First-principles data

| formula | space group | system | method | remark | result |
|---|---|---|---|---|---|
| surface-bound MoO(NH)(OH)Cl2 on (001)-oriented, Mo/N-terminated beta-phase Mo2N | - | - | r²SCAN+rVV10//rev-vdW-DF2 | the same calculation in rev-vdW-DF2 missed its lab check | formation energy (against Mo(s), HCl(g), NH3(g), H2O(g) and H2(g)) -6.36 eV |
| *CCHCHC + *O → *CCHCC + *OH on Mo(110) | - | - | harmonic transition-state theory on optB88-vdW//rev-vdW-DF2 | the same calculation in rev-vdW-DF2 missed its lab check on barriers | log10 of the forward rate constant in s⁻¹ (200 °C, per site at unit coverages) -10.5; log10 of the forward rate constant in s⁻¹ (300 °C, per site at unit coverages) -6.4; log10 of the forward rate constant in s⁻¹ (400 °C, per site at unit coverages) -3.5; log10 of the backward rate constant in s⁻¹ (300 °C, per site at unit coverages) 3.4 |
| wurtzite Al0.67Sc0.33N(0001) capacitor with short-circuited Pt(111) electrodes | - | 8 cation planes thick, ordered alloy with zigzag chains of the rarer cation, fcc Pt strained to fit the film, abrupt single-domain model, with Al in place of all the outermost cations at its top interface, polarized away from the top interface | LDA on r²SCAN+rVV10 geometries | the same calculation in HSE06 missed its lab check | electron barrier (interface that the polarization points away from) 1.60 eV; electron barrier (interface that the polarization points toward) 1.79 eV; hole barrier (interface that the polarization points away from) 1.18 eV; hole barrier (interface that the polarization points toward) 0.98 eV |
| SiF3CH3(a) → CH3(a) + SiF3(a) on the Si-terminated (111) surface of TiSi2 with the C54 structure | - | - | harmonic transition-state theory on r²SCAN+rVV10//rev-vdW-DF2 | the same calculation in rev-vdW-DF2 missed its lab check on barriers | log10 of the forward rate constant in s⁻¹ (200 °C) -5.6; log10 of the forward rate constant in s⁻¹ (300 °C) -2.6; log10 of the forward rate constant in s⁻¹ (400 °C) -0.5; log10 of the backward rate constant in s⁻¹ (300 °C, per site at unit coverages) -1.4; log10 of the reaction probability per collision from the gas (300 °C) -15.8 |
| surface dissociation step CH3CHCH* + * → CH3CHC* + H* on Al/Co-terminated CoAl(110) | - | - | harmonic transition-state theory on rev-vdW-DF2 | this method missed its lab check on barriers | log10 of the forward rate constant in s⁻¹ (200 °C) 11.0; log10 of the forward rate constant in s⁻¹ (300 °C) 11.5; log10 of the forward rate constant in s⁻¹ (400 °C) 11.9; log10 of the backward rate constant in s⁻¹ (300 °C, per site at unit coverages) 5.8 |
| adlayer of atomic Si on Si-terminated hexagonal MoSi2(10-11) | - | supercell area of 1.07 nm² | rev-vdW-DF2 | not checked against measurements; lies above a mixture of thinner and denser layers in rev-vdW-DF2 | mean formation energy per adsorbate (13.1 per nm², against SiH4(g) and H2(g)) -0.13 eV |
| one H sitting in an O vacancy of amorphous In-Zn oxide having In:Zn = 1:1 | - | N = 4 sites, environment 3 In + 1 Zn, mean | HSE | a learned potential made the glass; not checked against measurements; in r2SCAN it would probably ionise first at some sites | lowest single-hop barrier (charge +1, from H on metal to a hydroxyl) 1.22 eV |
| gas-phase protolysis Rh(Me-amd)(CO)2 + HCl → RhCl(CO)2 + HMe-amd | - | HMe-amd: N,N'-dimethylacetamidine, Me-amd: N,N'-dimethylacetamidinate | PBE0-D3(BJ)//ωB97X-D3(BJ) | the same calculation in ωB97M-V missed its lab check on transition metals' reaction enthalpies | reaction enthalpy at 298 K 44.2 kJ/mol |
| Be + Bi system (two neutral atoms in free space) | - | lowest-energy state found, zero impact parameter, as a function of c.m. collision energy | scalar-relativistic CCSD(T) | not checked against measurements | distance of closest approach (at 300 eV) 0.629 Å; distance of closest approach (at 1000 eV) 0.4107 Å |
| silicon (001) (clean, 2x1 reconstruction) | - | band of the rock of SiH3 bonded to C (the higher in wavenumber of 2 such; 2 modes per cell) at the reacting site after the step SiH4(g) → SiH3* + H* (at the two atoms of one dimer (bare Si and bare C)), 2.4 nm² surface cell | r²SCAN+rVV10 | the structure has an imaginary mode, so may not be a minimum; the product may have lower forms | harmonic wavenumber of the band's lowest mode 680 cm-1; harmonic wavenumber of the band's highest mode 715 cm-1 |
| ferroelectric orthorhombic zirconia | - | Cl_i defect | DD-RSH-CAM | the guest may have taken a host atom's site | distance from the Cl atom to its nearest neighbour, Zr (charge +1) 2.39 Å; distance from the Cl atom to its nearest neighbour, Zr (charge -1) 2.39 Å; distance from the Cl atom to its nearest neighbour, Zr (charge -2) 2.41 Å |
| reaction hfac* + HI* → Hhfac* + I* on Ru(0001) | - | Hhfac: hexafluoroacetylacetone (enol), hfac: hexafluoroacetylacetonate | rev-vdW-DF2 | not checked against measurements | reaction energy (each species adsorbed separately) -1.94 eV |
| the reaction CH2NH2* → CHNH2* + H* on Si-terminated IrSi(011) (axes b < a < c) | - | - | optB88-vdW//rev-vdW-DF2 | not checked against measurements | reaction energy (each species adsorbed separately) 0.36 eV |
| electron-attachment-induced OH loss from gas-phase W(OH)2 giving W(OH)⁻ | - | - | B2GP-PLYP-D3(BJ)//ωB97X-D3(BJ) | not checked against measurements; a ground state's spin is unsure | thermochemical threshold energy at 0 K 4.73 eV |
| amorphous Si3N4 with 4.3 NH2 and 4.3 NH per nm², carrying the product of Ru(tmm)(CO)3 → Ru(tmm)(CO)2* + CO | - | reaction Ru(tmm)(CO)2* + H2 → RuH(CO)2(tmm·H)* (and then RuC6H8O2 leaves to the gas), cell footprint 1.16 nm², gas pressure set to 10 Pa | transition-state theory on HSE06-D3(BJ)//r²SCAN+rVV10 | not checked against measurements; its edge-sharing tetrahedra may be unusually reactive; one patch of a glass that a learned potential made; the slab has a lower form | log10 of the rate constant of the reaction from the adsorbed state in s⁻¹ (250 °C) 1.9 |
| F⁻ attack on SiH3-Br in water with cleavage of the Si–Br bond | - | associative attack at 1 molar etchant, with 3 more water molecules included explicitly | r²SCAN-D4/SMD//B3LYP-D4 | this method missed its lab check | Gibbs energy of the reactant complex relative to the separated reactants (25 °C) 29.5 kJ/mol; Gibbs energy of the intermediate relative to the separated reactants (adduct, 25 °C) -33.6 kJ/mol; Gibbs energy of the product complex relative to the separated reactants (25 °C) -52.0 kJ/mol |
| the aqueous equilibrium [VO(H2O)5]²⁺ ⇌ [VO(OH)(H2O)4]⁺ + H⁺ | - | - | PBE0-D3(BJ)/SMD//B3LYP-D4 with no outer waters and a literature proton hydration energy | the same calculation in ωB97M-V/SMD missed its lab check; the method's mean absolute error on like measurements is 4.1 log units | pKa at 25 °C 0.7 |
| organosilicate glass (SiCOH) with one methyl group to each Si (modelled as Si22C22O33H66) | - | reaction Si-CH3 + HCl → Si-Cl + CH4 of one molecule with one Si-CH3 bond, at one 1.84 Å bond picked as typical, with the attacked Si bonded to 3 O and 1 C, and the leaving C to 3 H and 1 Si at angles of 111°, 111° and 111° to the bond | transition-state theory on r²SCAN+rVV10 | not checked against measurements; the glass is a bond-switching model; no tunnelling or back reaction | log10 of the prefactor in s⁻¹ (including the zero-point term, 25 °C) 12.0; log10 of the rate constant in s⁻¹ (once the molecule is beside the bond, 400 °C) -3.6; log10 of the rate per bond in s⁻¹ (in equilibrium with the gas at 1 bar, 400 °C) -6.9; log10 of the prefactor in s⁻¹ (including the zero-point term, 400 °C) 12.0; log10 of the rate constant in s⁻¹ (once the molecule is beside the bond, 900 °C) 3.1; log10 of the rate per bond in s⁻¹ (in equilibrium with the gas at 1 bar, 900 °C) -1.5 |
| V + Zn system (two neutral atoms in free space) | - | classical trajectories on the repulsive branch of the lowest potential curve found, at the stated c.m. energy | scalar-relativistic LDA | not checked against measurements | momentum-transfer cross section (at 100 eV) 3.40 Å²; momentum-transfer cross section (at 300 eV) 2.04 Å²; momentum-transfer cross section (at 1000 eV) 1.06 Å²; momentum-transfer cross section (at 3000 eV) 0.552 Å² |
| CH3NH2 adsorbed on Si-terminated ZrSi2(021) (axes c < a < b) | - | - | optB88-vdW//rev-vdW-DF2 | the same calculation in rev-vdW-DF2 missed its lab check on binding energies | harmonic free energy of adsorption at 10 Pa (200 °C) 0.18 eV; harmonic free energy of adsorption at 10 Pa (300 °C) 0.42 eV; harmonic free energy of adsorption at 10 Pa (400 °C) 0.67 eV |
| Ta vacancy on the Si/Ta-terminated (110) surface of CuAl2-type Ta2Si | - | ideal surface with the energetically preferred termination | PBEsol + transition-state theory with r²SCAN vibrations | the same calculation in r2SCAN missed its lab check on pure metals' adatoms; a lower path may exist; this ideal face wouldn't be stable in equilibrium | log10 of the defect's own diffusion coefficient in cm²/s at 300 °C (across [001]) -44.8; log10 of the surface mass-transport diffusivity δD in cm³/s at 100 °C (across [001], stoichiometric crystal) -79.4; log10 of the surface mass-transport diffusivity δD in cm³/s at 300 °C (across [001], stoichiometric crystal) -54.8; log10 of the surface mass-transport diffusivity δD in cm³/s at 400 °C (across [001], stoichiometric crystal) -48.0 |
| the reaction SiH2Cl2* → SiHCl2* + H* on Co/Si-terminated CoSi(100) | - | - | harmonic transition-state theory on r²SCAN+rVV10//rev-vdW-DF2 | the same calculation in rev-vdW-DF2 missed its lab check on barriers; it probably has a faster way to split; the slab's lower magnetic state isn't used | log10 of the forward rate constant in s⁻¹ (200 °C) 10.2; log10 of the forward rate constant in s⁻¹ (300 °C) 10.8; log10 of the forward rate constant in s⁻¹ (400 °C) 11.2; log10 of the backward rate constant in s⁻¹ (300 °C, per site at unit coverages) 9.2; log10 of the reaction probability per collision from the gas (300 °C) 0.0 |
| gas-phase reaction HCHO → HCO + H | - | - | optB88-vdW//PBE0-D3(BJ) | not checked against measurements | reaction enthalpy at 298 K 359.7 kJ/mol |
| wurtzite aluminum nitride | P63mc, hexagonal | Al_N defect, lowest-energy configuration for each charge state | r²SCAN | not checked against measurements | transition level above valence band (0/-1) 3.53 eV; pressure coefficient of the transition level's height above the valence band (0/-1) 12 meV/GPa; pressure coefficient of the transition level's depth below the conduction band (0/-1) 30 meV/GPa |
| RhSi | P213 | off-center O on Rh's site | r²SCAN | not checked against measurements | formation energy relative to that of O's most stable site (extreme Rh-rich limit, where a native defect costs no energy) 1.65 eV; formation energy relative to that of O's most stable site (extreme Si-rich limit, where a native defect costs no energy) 0.00 eV; formation energy relative to that of O's most stable site (chemical potentials midway between their two extremes) 0.00 eV |
| YNiSi3 | Cmmm | r2SCAN structure, axes a < c < b | HSE | - | mean Fermi velocity 8.58 ×10⁵ m/s |
| alpha-quartz SiO2 | P3221 | As on Si's site next to a vacancy of O, charge 0, spin 1/2, about C1 symmetry, nucleus: O with 2 Si at 1.62 Å, 1.62 Å from the atom with the most spin, the lower in isotropic coupling's size of 2 such | HSE | - | principal ¹⁷O hyperfine value (smallest in size) -41.5 MHz; principal ¹⁷O hyperfine value (middle in size) -42.5 MHz; principal ¹⁷O hyperfine value (largest in size) -69.4 MHz; core-polarization part of the isotropic ¹⁷O hyperfine coupling 6.33 MHz |
| 3C-SiC | F-43m | Sr on C's site, charge +4, no free-carrier scattering, 1e20 defects/cm³ | r²SCAN + T-matrix and Boltzmann transport | this method missed its lab check on dopants that give free carriers; the defect's scattering is probably a little low; rough, as an atom is too loosely held to be harmonic | reduction of the lattice thermal conductivity at 300 K 68 %; added thermal resistivity at 300 K 4.3 m K/kW |
| gas-phase dissociative ionization e⁻ + AlHEt → AlEt + H⁺ + 2 e⁻ | - | - | B2GP-PLYP-D3(BJ)//ωB97X-D3(BJ) | not checked against measurements | thermochemical threshold energy at 0 K 15.56 eV |
| gas-phase reaction Zn(C2H5)I → Zn(C2H5) + I | - | - | a collision-limit estimate on r²SCAN-D4//PBE0-D3(BJ) with Lindemann falloff | not checked against measurements | log10 of an upper bound on the rate constant in s⁻¹ (300 °C, in 100 Pa of N2) -13.0 |
| Nb + Pt system (two neutral atoms in free space) | - | pair potential normalized to the Coulomb repulsion of the bare nuclei, lowest electronic state obtained | scalar-relativistic r²SCAN | not checked against measurements; lacks spin-orbit coupling, which matters here | screening function (1.8 Å apart) -3.03e-05; screening function (2 Å apart) -0.000173 |
| breakup of the free negative ion GaFBr2⁻ into GaBr2⁻ and F fragments | - | - | ωB97M-V//ωB97X-D3(BJ) | not checked against measurements | dissociation energy at 0 K 3.88 eV |